Simulation summary

According to r2SCAN, Ge$_3$IrLa [I4mm] has a bulk modulus of 112 GPa. At the DD-RSH-CAM with spin-orbit coupling level, I$_2$LiO$_4$Sb$_3$ [Amm2] shows a calculated excess of the least direct gap over the band gap by DD-RSH-CAM of 0.48 eV.